| Formula | Symmetry | Case | Functional | Remark | Result |
|---|---|---|---|---|---|
| Pt₂Te₃ | R3̄m, #166 | - | r2SCAN+rVV10 | - | compliances at 0 K (S11 + S12) 5.56 1/TPa; compliances at 0 K (S13) -3.63 1/TPa; compliances at 0 K (S33) 23.5 1/TPa |
| CdAlSbSe | R3m | - | r2SCAN and r2SCAN+rVV10 | - | electronic permittivity 8.15; ionic permittivity 2.65; refractive index 2.86; birefringence 0.016; reflectance below the gap 0.232; electronic polarisability 19.3 Å³ per formula unit |
| MgZrCl₆ | P3̄1c, #163 | - | r2SCAN+rVV10 | - | mean phonon frequency (Mg) 238 cm-1; mean phonon frequency (Zr) 175 cm-1; mean phonon frequency (Cl) 179 cm-1 |
| LaAsP4 | P21/m | at 300 K | DFT-r2SCAN | - | median speed (heat carriers along the best direction) 1.9 km/s; median lifetime (heat carriers along the best direction) 14 ps |
| KTbGeS₄ | P2₁, #4 | at 300 K | r2SCAN+rVV10 | - | median speed (heat carriers along the worst direction) 1.2 km/s; median lifetime (heat carriers along the worst direction) 12 ps |
| orthorhombic silicon diphosphide | Pbam, #55 | - | r2SCAN+rVV10 and r2SCAN | - | mean longitudinal polar phonon 54 meV |
| zircon-type samarium orthovanadate | - | at 600 K | DFT-r2SCAN | - | frequency below which heat is carried (50%) 63 cm-1; frequency below which heat is carried (90%) 180 cm-1 |
| Li3GdSb2 | P-3m1 | - | DFT-r2SCAN | may be too low, without LO-TO splitting | highest phonon frequency 404 cm-1 |